DFT results

| Crystal | Space group | Case | Method | Remark | Substitution energy [eV] |
|---|---|---|---|---|---|
| LaRhBN | P4/nmm | Gd_La defect, 1/8 substitution | PBEsol | - | -0.1 |
| HfZr2PtSe8 | P2/m | As_Se defect (next to 2 Pt and 1 Zr), 1/16 substitution | MACE-MPA-0+D3(BJ) (machine-learned potential) | - | 0.8 |
| MoSCl3 | P-1 | Se_Cl defect (site 2 of 3), 1/24 substitution | LDA | doubtful: it includes the strain energy of another functional's geometry | 1.1 |
| NaH3PNO3 | P6_3 | Sr_Na defect, 1/6 substitution | HSE06 | doubtful: the cell isn't fully relaxed | 1.4 |
| CuCd6InO8 | P-42m | Zn_Cd defect (site 3 of 3), 1/12 substitution | r2SCAN | - | -0.9 |
| SrLa2Ag2Al7 | C2/m | Pb substituting for Ag, 1 in 6 | r2SCAN | - | 0.8 |
| Sc3Rh2In3 | P-62m | Ag_Rh defect, 1/6 substitution | rev-vdW-DF2 | doubtful: it includes the strain energy of another functional's geometry | 0.9 |
| Ba3Pt4Sn4 | I-42m | Sr_Ba defect, 1/9 substitution | PBEsol | - | 0.0 |
| orthorhombic lanthanum scandate | Pnma | Cd_Sc defect, 1/8 substitution | r2SCAN | - | 8.5 |
| Na5Li3 | Im-3m | Hf_Na defect (next to 8 Na), 1/20 substitution | SevenNet-0 (machine-learned potential) | - | 3.1 |
| B2 TiRu | Pm-3m | Hf_Ru defect, 1/16 substitution | PBEsol | - | 2.6 |
| In2GaP2Sb | Imm2 | Ge substituting for Ga, 1 in 5 | HSE06 | - | 1.7 |
| copper zinc tin sulfide | I-42m | Zr_Zn defect, 1/4 substitution | PET-OMat-S (machine-learned potential) | - | -0.7 |
| InAl4PAs4 | R3m | Ge_As defect (site 3 of 4), 1/16 substitution | PBEsol | - | 1.6 |
| SrCuAl2 | R-3m | Eu_Sr defect, 1/8 substitution | HSE06 | - | -0.2 |
| Pd3Cu4 | R-3 | Ag_Cu defect (next to 8 Cu), 1/16 substitution | PET-OMAD-S (machine-learned potential) | - | 0.1 |
| MoVSe2Te2 | P3m1 | Sc_V defect, 1/4 substitution | r2SCAN | doubtful: it includes the strain energy of another functional's geometry | -1.0 |
| MgZn2O3 | Amm2 | Cu substituting for Zn (site 3 of 4), 1 in 8 | r2SCAN | doubtful: it includes the strain energy of another functional's geometry | 2.0 |
| A15 Ta3Au | Pm-3n | Nb_Ta defect, 1/24 substitution | optB88-vdW | doubtful: it includes the strain energy of another functional's geometry | -0.1 |
| B2 PdCu | Pm-3m | Lu substituting for Pd, 1 in 16 | HSE06 | - | -2.1 |
| Cr3Ta2NbC6 | P3m1 | P_C defect (site 5 of 6), 1/24 substitution | r2SCAN | doubtful | 1.1 |
| Zr6NO | R32 | C_O defect, 1/4 substitution | LDA | doubtful: it includes the strain energy of another functional's geometry | 4.8 |
| ZrTaMo2S8 | Pmm2 | Bi_Mo defect (site 1 of 2), 1/4 substitution | rev-vdW-DF2 | doubtful: it includes the strain energy of another functional's geometry | 3.9 |
| TaIrCu4 | F-43m | Zn_Cu defect, 1/16 substitution | r2SCAN | - | -0.2 |
| chalcopyrite ZnSnP2 | I-42d | Ag substituting for Zn, 1 in 8 | r2SCAN-L | doubtful: it includes the strain energy of another functional's geometry | 1.7 |
| V6PdSb | Pm-3 | Pt_Pd defect, 1/4 substitution | r2SCAN | doubtful: it includes the strain energy of another functional's geometry | -1.4 |
| Sn3Si5C6Ge2 | P1 | Pb_Si defect (site 5 of 5), 1/10 substitution | PET-MAD-S 1.6 (machine-learned potential) | doubtful: the cells may differ in a second way, such as a distortion that only some of them made, so their differences needn't come from the stated change | 2.1 |
| tin(IV) sulfide | I4_1/amd | Na_Sn defect, 1/8 substitution | MACE-MPA-0 (machine-learned potential) | - | 1.0 |
| RuRh2Co2Al5 | Cm | Ge_Al defect (next to 6 Al, 3 Co, 4 Rh and 1 Ru), 1/15 substitution | HSE06 | - | 1.3 |
| TiMo3Se2Te6 | P3m1 | S_Te defect (site 1 of 6), 1/18 substitution | r2SCAN | doubtful: it includes the strain energy of another functional's geometry | -0.9 |
| SrBi2O6 | P-31m | Ba_Sr defect, 1/6 substitution | r2SCAN | - | 0.1 |
| zinc molybdate | - | Cd_Zn defect in a sheet, 1/6 substitution | LDA | doubtful: it includes the strain energy of another functional's geometry | 0.9 |